Simulation summary

| compound | symmetry | system | theory | remark | result | measured |
|---|---|---|---|---|---|---|
| orthorhombic Ba₅Se₄Te | Immm, orthorhombic | - | rev-vdW-DF2 | doubtful | m_e* 0.37 m_0 | - |
| monoclinic TaNb | P2₁/m, monoclinic | - | PBEsol | - | electrical resistivity at 300 K 18.4 μΩ-cm | Nb0.5Ta0.5 (alloy, Im-3m): resistivity = 16.66 μΩ cm (300 K, drawn wire) |
| SrLuAgSe3 | C2/m | - | r2SCAN | - | V/N 25.6 Å³/atom | - |
| MgRhZn | Amm2 | +2% biaxial strain in the (100) plane | r2SCAN | - | distance from zinc to the furthest atom in its first coordination sphere 3.156 Å; ε_⊥ (normal to the (100) plane) -1.413 % | - |
| monoclinic NaAl₂S₃I | Cm, monoclinic | -2.25% biaxial strain in the (001) plane | DD-r²SCANH | - | calculated minimum vertical band gap 4.634 eV | - |
| trigonal SnGeSiO₆ | P312, trigonal | -3% biaxial strain in the (0001) plane | HSE06 | - | calculated minimum vertical band gap 5.128 eV; E(ε) − E(0) 30.64 meV per atom; average of the two in-plane principal stresses (tension taken as positive) -17.76 GPa | - |
| orthorhombic TiV₂Si₆ | C222, orthorhombic | - | r2SCAN | - | electronic DOS in a window of about ±0.2 eV centered on the Fermi energy 0.312 states/eV per atom | - |
| InAl3Sb4 | P3m1 | +2% biaxial strain in the (11-20) plane | PBE0 | without LO-TO splitting | ω_max(Γ) 318 1/cm | - |
| rhombohedral Zr₂CO | R3̄m, rhombohedral | - | HISS+SOC | - | V/N 12.4 Å³/atom | - |
| trigonal K₆OPo₂ | P3̄m1, trigonal | - | r²SCAN+D3(BJ)-ATM | - | formation energy from the elements -1.17 eV per atom | - |
| cubic TaRuNi₄ | F4̄3m, cubic | - | LDA | - | magnetic moment 0.16 μ_B/atom | - |
| monoclinic CaGeTeSe | P2/m, monoclinic | - | WC | - | harmonic average of the effective mass of holes over crystal directions 0.568 m_0 | - |